Calculated properties

formula  symmetry  system  theory  remark  result
tetragonal RuNbN2  P4/mmm, no. 123  at 6 GPa  GGA-PBEsol  -  density of states within about 0.2 eV of the Fermi energy 0.532 states/eV per atom; mean magnitude of the group velocity on the Fermi surface 4.040 10⁵ m/s
ReMn2Sn  Fm-3m  -  r2SCAN meta-GGA  doubtful  calculated band-gap energy 0.00 eV
tetragonal SnWO5  I4mm, no. 107  -  HSE06@PBE  -  calculated smallest valence-to-conduction band gap at the same k-point 4.229 eV
rhombohedral ordered Sc0.75In0.25N  R-3m, no. 166  -  r2SCAN meta-GGA  -  elastic Debye temperature θD 734.3 K